DFT-HSE06 gives SnSiO3 (R-3) a net spin moment of 0.0 Bohr magnetons per atom.

Boltzmann equation in PBEsol gives BeZrO3 (R-3c) (temperature: 300) an isotropic average of κ$_{ph}$ at room temperature from the Peierls-Boltzmann equation at the PBEsol level of 11.64 W/m-K.